Computed values

DFT-r2SCAN run on Y3PuGe3 (R3c) finished: bulk modulus = 67 GPa